First-principles data

According to DFT-PBEsol, As2In3Sb (Cm) (Cm ordering, 50% unlike pairs) has a formation energy of -0.1 eV per atom.